compound  case  functional  remark  result
gaseous AsI3  name: arsenic triiodide  B2GP-PLYP-D3(BJ)//ωB97X-D3(BJ)  -  ionisation energy (vertical) 8.95 eV
gaseous InCl2(SMe)  name: dichloro(methanethiolato)indium  r2SCAN-D4//ωB97X-D3(BJ)  not checked against measurements  ionisation energy (vertical) 9.50 eV; adiabatic ionization energy (AIE) 9.07 eV; vertical electron affinity 0.73 eV; AEA 2.07 eV; VDE of the anion 3.13 eV
gaseous PMe2(NHtBu)  name: (tert-butylamino)dimethylphosphine  r2SCAN-D4//ωB97X-D3(BJ)  not checked against measurements  ionisation energy (vertical) 8.08 eV; adiabatic ionization energy (AIE) 6.93 eV
gaseous ZnH(OMe)  name: hydrido(methoxo)zinc  ωB97M-V//ωB97X-D3(BJ)  not checked against measurements  ionisation energy (vertical) 9.71 eV; adiabatic ionization energy (AIE) 9.30 eV